Calculated properties

Formula  Symmetry  Theory  Remark  Result
tetragonal Mn8CrVAl6  I4/mmm, No. 139  GGA-PBEsol  doubtful  elastic stiffness coefficient c13 146.5 GPa; elastic stiffness coefficient c33 237.6 GPa; elastic stiffness coefficient c44 123.1 GPa; maximum atom-resolved spin moment 1.958 μB; Poisson's ratio ν_H in the Hill approximation 0.277; longitudinal wave speed c_L in a polycrystal 7.179 km/s
tetragonal AlBa2O3Br  P4/nmm, No. 129  r²SCAN  -  elastic stiffness coefficient c13 18.75 GPa; elastic stiffness coefficient c33 28.71 GPa; elastic stiffness coefficient c44 19.87 GPa; Poisson's ratio ν_H in the Hill approximation 0.209; longitudinal wave speed c_L in a polycrystal 3.779 km/s; aggregate shear-wave velocity V_S 2.291 km/s
CdI2-type titanium ditelluride  -  rev-vdW-DF2  -  elastic stiffness coefficient c13 18.21 GPa; elastic stiffness coefficient c33 47.28 GPa; elastic stiffness coefficient c44 20.14 GPa; Poisson's ratio ν_H in the Hill approximation 0.231
tetragonal B2AsP  P-4m2, No. 115  r²SCAN  -  elastic stiffness coefficient c13 71.24 GPa; elastic stiffness coefficient c33 325.2 GPa; elastic stiffness coefficient c44 175.2 GPa; Poisson's ratio ν_H in the Hill approximation 0.128; theoretical Vickers hardness (H_v, empirical model) 23.28 GPa; longitudinal wave speed c_L in a polycrystal 9.294 km/s
tetragonal AlAuS2  P4_2/m, No. 84  GGA-PBEsol  doubtful: it relaxed to a cell whose proportions differ from the given one's by over 8%  elastic stiffness coefficient c13 8.51 GPa; elastic stiffness coefficient c33 73.19 GPa; elastic stiffness coefficient c44 6.34 GPa; Poisson's ratio ν_H in the Hill approximation 0.245; longitudinal wave speed c_L in a polycrystal 2.205 km/s; aggregate shear-wave velocity V_S 1.282 km/s
hexagonal GaZnU  P6_3/mmc, No. 194  GGA-PBEsol  -  elastic stiffness coefficient c13 66.70 GPa; elastic stiffness coefficient c33 166.0 GPa; elastic stiffness coefficient c44 96.80 GPa; maximum atom-resolved spin moment 1.879 μB; Poisson's ratio ν_H in the Hill approximation 0.238; longitudinal wave speed c_L in a polycrystal 4.084 km/s
rhombohedral GaCu2Ca  R-3m, No. 166  HSE  -  elastic stiffness coefficient c13 15.95 GPa; elastic stiffness coefficient c33 77.94 GPa; elastic stiffness coefficient c44 16.34 GPa; Poisson's ratio ν_H in the Hill approximation 0.262; longitudinal wave speed c_L in a polycrystal 4.399 km/s; aggregate shear-wave velocity V_S 2.497 km/s
rhombohedral Zn2CdMgO4  R3m, No. 160  GGA-PBEsol  -  elastic stiffness coefficient c13 89.24 GPa; elastic stiffness coefficient c33 225.0 GPa; elastic stiffness coefficient c44 24.77 GPa; Poisson's ratio ν_H in the Hill approximation 0.381; longitudinal wave speed c_L in a polycrystal 5.581 km/s; aggregate shear-wave velocity V_S 2.444 km/s